Computed values

[DD-r2SCAN] Ge (germanium), Co(Ge) center, net spin 1 μB at charge 0 and 2 μB at charge -1 (remark: may be a broken-symmetry spin state; depends on the cell's size; from an extrapolated curve; such barriers missed their lab check, and real ones can be far lower): classical electron capture barrier at charge 0 from the configuration coordinate diagram = 1.52 eV, classical hole capture barrier at charge -1 from the configuration coordinate diagram = 0.34 eV
[PBEsol on rescaled r2SCAN geometries] RhAl (rhodium aluminide) (Pm-3m), free-standing [100] nanowire (d = 0.82 nm), 12 atoms per repeat, as Al6Rh6 (remark: this method missed its lab check on elements' work functions): workfunction ϕ = 4.29 eV